DFT results

Bi1 Ge1 Sb1 Te4 (#12), ε<sub>biax</sub> = +1% in the (010) plane by PBEsol -> V/N 29.9 Å3/atom
W$_2$GeSiO$_8$ (Imm2, orthorhombic) by PBE -> V/N 10.3 Å3/atom
TaVSe5 (Pm) by PBE -> V/N 33.0 Å3/atom
PdAu (Pm$\bar{3}$m, cubic) by r2SCAN -> V/N 16.3 Å3/atom
VSnTe$_4$ (P2/m, monoclinic) by rVV10 (remark: not the ground state) -> V/N 30.2 Å3/atom
Er$_2$Co$_3$Si$_5$ (Ibam, orthorhombic) by PBE -> V/N 14.7 Å3/atom
In$_3$GaP$_4$ (I$\bar{4}$3m, cubic) by PBEsol -> V/N 19.3 Å3/atom
SiGe (Cm, monoclinic), under uniaxial strain of -0.8% in the [010] direction by Tersoff (force field) -> V/N 21.2 Å3/atom